{"compound": "K2Cd(SeO3)2", "space_group": "R-3m", "system": "electrons", "method": "HSE06 with spin–orbit coupling", "Seebeck coefficient at 900 K (doping 1e+18 per cm³) [μV/K]": -715, "Seebeck coefficient at 900 K (doping 1e+19 per cm³) [μV/K]": -518, "Seebeck coefficient at 900 K (doping 1e+20 per cm³) [μV/K]": -327, "Seebeck coefficient at 900 K (doping 1e+21 per cm³) [μV/K]": -168}